Computed values

Formula  Case  Theory  Remark  Result
wurtzite AlN with 2.08% Ca on the cation sublattice and 2.08% O on the anion sublattice  single-domain, fully relaxed Al$_{47}$CaN$_{47}$O supercell, one special quasi-random structure  PBEsol  the same calculation in r2SCAN+rVV10 missed its lab check  piezoelectric charge constant d33 6.6 pm/V; piezoelectric charge constant d31 -2.7 pm/V; piezoelectric charge constant d15 -3.3 pm/V; piezoelectric strain coefficient d33,f of a laterally clamped film, along c 4.84 pm/V
polar orthorhombic (Pca21) ZrO$_{2}$ with Mn on 6.25% of the cation sites and compensating vacancies on 3.12% of the O sites  fully relaxed, one Zr$_{30}$Mn$_{2}$O$_{62}$ special quasirandom structure (SQS), single-domain, x_1 along the long axis and x_3 along P, with P referenced to fluorite  HSE06  not checked against measurements  piezoelectric charge constant d33 -0.7 pm/V; piezoelectric charge constant d31 -3.7 pm/V; piezoelectric charge constant d32 -2.9 pm/V; piezoelectric charge constant d15 -3.8 pm/V; piezoelectric charge constant d24 6.9 pm/V; piezoelectric strain coefficient d33,f of a laterally clamped film, along c -2.67 pm/V